Calculated properties

crystal	symmetry	method	result
Pd₇Au	#225	r²SCAN	4d-projected local density of states at the Fermi level per eV per palladium atom 1.27; 5d-projected local density of states at the Fermi level per eV per gold atom 0.30
Sc₄Nb₂Ge₃C₃	#15	r²SCAN	3d-projected local density of states at the Fermi level per eV per scandium atom 0.45; 4d-projected local density of states at the Fermi level per eV per niobium atom 0.78; 4s-projected local density of states at the Fermi level per eV per germanium atom 0.012; 4p-projected local density of states at the Fermi level per eV per germanium atom 0.19; 2p-projected local density of states at the Fermi level per eV per carbon atom 0.10
YPt3Ga6	P21/m	r²SCAN	4d-projected local density of states at the Fermi level per eV per yttrium atom 0.53; 5d-projected local density of states at the Fermi level per eV per platinum atom 0.21; 4s-projected local density of states at the Fermi level per eV per gallium atom 0.036; 4p-projected local density of states at the Fermi level per eV per gallium atom 0.26
Sc3MgNi	P21/m	r²SCAN	3d-projected local density of states at the Fermi level per eV per scandium atom 0.79; 3d-projected local density of states at the Fermi level per eV per nickel atom 0.25
Sc₂ZrNiAg₂Al₃	#38	r²SCAN	3d-projected local density of states at the Fermi level per eV per scandium atom 0.90; 4d-projected local density of states at the Fermi level per eV per zirconium atom 1.20; 3d-projected local density of states at the Fermi level per eV per nickel atom 0.30; 4d-projected local density of states at the Fermi level per eV per silver atom 0.082; 3p-projected local density of states at the Fermi level per eV per aluminum atom 0.35
HfRu₆P₄	#187	r²SCAN	5d-projected local density of states at the Fermi level per eV per hafnium atom 0.16; 4d-projected local density of states at the Fermi level per eV per ruthenium atom 0.52; 3p-projected local density of states at the Fermi level per eV per phosphorus atom 0.11
BaAl₃Ge	#107	r²SCAN	5d-projected local density of states at the Fermi level per eV per barium atom 0.60; 3p-projected local density of states at the Fermi level per eV per aluminum atom 0.24; 4s-projected local density of states at the Fermi level per eV per germanium atom 0.15; 4p-projected local density of states at the Fermi level per eV per germanium atom 0.24
Zr₄Co₂In₄Sn	#10	r²SCAN	4d-projected local density of states at the Fermi level per eV per zirconium atom 0.42; 3d-projected local density of states at the Fermi level per eV per cobalt atom 0.23; 5s-projected local density of states at the Fermi level per eV per indium atom 0.022; 5p-projected local density of states at the Fermi level per eV per indium atom 0.13; 5s-projected local density of states at the Fermi level per eV per tin atom 0.027; 5p-projected local density of states at the Fermi level per eV per tin atom 0.13